DFT results

[optB88-vdW on rev-vdW-DF2 geometries] unmodified cobalt (0001), ordered monolayer of the thiol C11H24S (R-SH → RS* + ½ H2, R = undecyl), 5.44 molecules/nm², 2 per cell (remark: not checked against measurements): reaction energy per molecule (from the uncoated surface and the gas, negative if favourable) = -2.91 eV
[BEEF-vdW on rev-vdW-DF2 geometries] unmodified copper (111), ordered monolayer of the thiol C18H38S (R-SH → RS* + ½ H2, R = octadecyl), 4.55 molecules/nm², 1 per cell (remark: not checked against measurements; without the metal adatoms that real thiolates bind): reaction energy per molecule (from the uncoated surface and the gas, negative if favourable) = -1.84 eV
[r2SCAN+rVV10 on rev-vdW-DF2 geometries] TiO2 (anatase, (101) surface, no adsorbates), ordered monolayer of the thiol C12H10S (R-SH → RS* + H*, R = biphenyl-4-yl, H* on a surface anion), 2.58 molecules/nm², 1 per cell (remark: not checked against measurements): reaction energy per molecule (from the uncoated surface and the gas, negative if favourable) = -1.51 eV
[rev-vdW-DF2] unmodified molybdenum (110), ordered monolayer of the amine C12H27N (R-NH2 → RNH2*, R = dodecyl), 4.77 molecules/nm², 1 per cell (remark: not checked against measurements): reaction energy per molecule (from the uncoated surface and the gas, negative if favourable) = -1.94 eV, reaction energy per area (from the uncoated surface and the gas, negative if favourable) = -9.3 eV/nm², work function of the uncoated surface = 4.83 eV
[BEEF-vdW on rev-vdW-DF2 geometries] clean (-111) surface of monoclinic ZrO2, ordered monolayer of the amine C18H39N (R-NH2 → RNH2*, R = octadecyl), 2.25 molecules/nm², 1 per cell (remark: not checked against measurements): reaction energy per molecule (from the uncoated surface and the gas, negative if favourable) = -2.18 eV
[optB88-vdW on rev-vdW-DF2 geometries] unmodified tungsten (110), ordered monolayer of the phosphonic acid C12H27O3P (R-PO(OH)2 → RPO3H* + ½ H2, R = dodecyl), 3.54 molecules/nm², 1 per cell (remark: not checked against measurements): reaction energy per molecule (from the uncoated surface and the gas, negative if favourable) = -4.09 eV
[optB88-vdW on rev-vdW-DF2 geometries] clean (-111) surface of monoclinic HfO2, ordered monolayer of the alcohol C8H18O (R-OH → RO* + H*, R = octyl, H* on a surface anion), 2.29 molecules/nm², 1 per cell (remark: not checked against measurements): reaction energy per molecule (from the uncoated surface and the gas, negative if favourable) = -2.43 eV
[BEEF-vdW on rev-vdW-DF2 geometries] uncoated GaN(10-10) substrate, ordered monolayer of the thiol C12H26S (R-SH → RS* + H*, R = dodecyl, H* on a surface anion), 2.43 molecules/nm², 2 per cell (remark: not checked against measurements): reaction energy per molecule (from the uncoated surface and the gas, negative if favourable) = -3.24 eV
[r2SCAN+rVV10 on rev-vdW-DF2 geometries] pristine (0001) face of the α polymorph of Al2O3, ordered monolayer of the thiol C8H18S (R-SH → RS* + H*, R = octyl, H* on a surface anion), 3.41 molecules/nm², 2 per cell (remark: not checked against measurements): reaction energy per molecule (from the uncoated surface and the gas, negative if favourable) = -2.09 eV
[BEEF-vdW on rev-vdW-DF2 geometries] uncoated TiN(100) substrate, ordered monolayer of the phosphonic acid C8H19O3P (R-PO(OH)2 → RPO3* + H2, R = octyl), 3.2 molecules/nm², 2 per cell (remark: not checked against measurements): reaction energy per molecule (from the uncoated surface and the gas, negative if favourable) = -3.27 eV, work function of the uncoated surface = 3.15 eV
[optB88-vdW on rev-vdW-DF2 geometries] uncoated Cu2O(111) substrate, ordered monolayer of the sulfonic acid C10H5F17O3S (R-SO3H → RSO3* + H*, R = 1H,1H,2H,2H-perfluorodecyl, H* on a surface anion), 1.61 molecules/nm², 1 per cell (remark: not checked against measurements; a non-stoichiometric surface may be more stable; includes a rearrangement of the surface): reaction energy per molecule (from the uncoated surface and the gas, negative if favourable) = -3.14 eV
[optB88-vdW on rev-vdW-DF2 geometries] α-quartz SiO2(0001) surface with a geminal silanol density of 9.7 nm⁻², ordered monolayer of the silanetriol C12H28O3Si (O-H* + R-Si(OH)3 → O-Si(OH)2R* + H2O, R = dodecyl), 3.25 molecules/nm², 2 per cell (remark: not checked against measurements; the silanes aren't cross-linked): reaction energy per molecule (from the uncoated surface and the gas, negative if favourable) = -1.72 eV
[r2SCAN+rVV10 on rev-vdW-DF2 geometries] 4H-SiC(0001), with one OH on each top Si atom, ordered monolayer of the silanetriol C12H28O3Si (O-H* + R-Si(OH)3 → O-Si(OH)2R* + H2O, R = dodecyl), 3.49 molecules per nm², 2 per cell (remark: not checked against measurements; on the hexagonally stacked one of this polytype's two terraces; the silanes aren't cross-linked): reaction energy per molecule (from the uncoated surface and the gas, negative if favourable) = -1.35 eV
[r2SCAN+rVV10 on rev-vdW-DF2 geometries] unmodified gold (111), ordered monolayer of the thiol C18H38S (R-SH → RS* + ½ H2, R = octadecyl), 5.49 molecules/nm², 2 per cell (remark: not checked against measurements; without the metal adatoms that real thiolates bind; without the herringbone reconstruction): reaction energy per molecule (from the uncoated surface and the gas, negative if favourable) = -1.99 eV
[optB88-vdW on rev-vdW-DF2 geometries] bare monoclinic WO3(001), ordered monolayer of the alcohol C4H10O (R-OH → RO* + H*, R = butyl, H* on a surface anion), 1.84 molecules per nm², 1 per cell (remark: not checked against measurements; protons moved, so the layer isn't quite the equation's product): reaction energy per molecule (from the uncoated surface and the gas, negative if favourable) = -1.63 eV
[optB88-vdW on rev-vdW-DF2 geometries] bare Ru(0001), ordered monolayer of the thiol C4H10S (R-SH → RS* + ½ H2, R = butyl), 3.97 molecules per nm², 1 per cell (remark: not checked against measurements): reaction energy per molecule (from the uncoated surface and the gas, negative if favourable) = -2.46 eV